Ba2HgSbBi [Cmc21], Ge substituting for Sb, 1 in 6 by DFT (PBEsol) (remark: doubtful) -> substitution energy 1.25 eV
CaCu2Si(11-20) surface [R-3m, rhombohedral], 4.1 Å film by PET-OMat-S (machine-learned potential) -> surface formation energy 1.07 J/m2
CaZn2Sn2 [P4/nmm], neutral Zn-on-Sn antisite (4-fold site), 30-atom cell by vdW-DF2 -> average DOS within approximately ±0.4 eV of the Fermi level 0.270 states/eV per atom
TiPd4(001) surface [I4/m, tetragonal], 7.7 Å film by r2SCAN meta-GGA -> workfunction 4.67 eV
Sr2CaIr [Pnma], (010) surface, 4.8 Å film by r2SCAN meta-GGA (remark: doubtful) -> average DOS within approximately ±0.2 eV of the Fermi level 0.510 states/eV per atom
MnPt2Al(110) surface [P4/mmm, tetragonal], 8.0 Å film by DFT (PBEsol) (remark: not the ground state) -> workfunction 4.75 eV
W5Mo [P4/mmm, tetragonal] by r²SCAN+SOC -> E_f 0.01 eV atom⁻¹
Ir2Rh [Immm, orthorhombic], Co dopant on a Rh site, 1 in 9 by r²SCAN+rVV10 -> average DOS within approximately ±0.4 eV of the Fermi level 0.992 states/eV per atom, spin polarisation near the Fermi level 4.31 %, largest single-site spin moment (m_max) 1.939 μB
Cs2Rb2Na8As3P [Fmm2] by HSE06 hybrid DFT -> average distance from P to its 6 nearest neighbors 2.953 Å
Rb3NaBe2F8 [P-3m1], neutral Rb vacancy (12-fold site), 28-atom cell by HLE17 -> total spin magnetic moment of the cell 1 μB, largest single-site spin moment (m_max) 0.193 μB
matlockite-type CaHCl, neutral vacant Cl site, 48-atom cell, from the pure elements by r²SCAN+D4 -> energy of formation 4.81 eV
Rh4PdPt3O8 [R-3m, rhombohedral] by MACE-MPA-0 (machine-learned potential) -> bulk elastic modulus 150 GPa
Mg2CdZn4O7 [R3m, rhombohedral] by HSE06 hybrid DFT -> calculated max. energy gap near E_F 2.125 eV, calculated HOMO-LUMO gap 2.125 eV
Nb8Pd(001) surface [Fmmm, orthorhombic], 6.9 Å film by HSE06 hybrid DFT (remark: doubtful: it includes the strain energy of another functional's geometry) -> surface formation energy 2.73 J/m2
Fe6Co, (11-20) thin film, about 10 Å thick ({321} on the underlying cubic axes), with Ru for the outermost Fe by HSE06 hybrid DFT -> workfunction 4.59 eV
O3-NaTiS2(11-20) surface, 10.4 Å film by HISS -> workfunction 3.79 eV